Simulation summary

## KRbS₃Si (space group C2/m)
r2SCAN+rVV10 results
crystallographic density D_x: 2.49 g/cm3
formation energy with respect to competing phases: -3 meV per atom
E_coh: 3.94 eV atom⁻¹